First-principles data

Calculations on P-4m2 AlInP2(112) [zincblende (110)] on I-42d CuInSe2(110), fit 2 with HSE06 (remark: not checked against measurements) yield a valence band step from the substrate to the film of -0.44 eV and a conduction band step from the substrate to the film of 1.01 eV.